First-principles data

- YRu (space group P63/mmc): PET-OMAD-S (machine-learned potential) bulk modulus 110 GPa
- gallium(III) selenide (Ga<sub>2</sub>Se<sub>3</sub>) (space group R-3): r²SCAN density 5.651 g/cm³, mean distance to the nearest neighbour 2.583 Å, lattice constant a 6.454 Å, lattice constant c 18.39 Å, mean distance from the Ga site to its 6 nearest neighbours 2.604 Å